(101)-oriented alpha-cristobalite SiO2 with 4.9 Q3 Si-OH surface sites per nm², band of the Si-O stretch of O bonded to B and Si (mixed with the B-O stretch of OH bonded to B and Hf; one mode per cell) at the reacting site after the step B-O-H* + HfCl4 → B-O-HfCl3* + HCl (earlier: BCl3 binds at O-H and loses Cl as HCl, then H2O replaces the grafted group's Cl with OH, releasing HCl (twice)), 1.6 nm² surface cell | PBEsol (remark: not checked against measurements; the product may have lower forms) | infrared intensity (per cell, field normal to the surface) 1.3 km/mol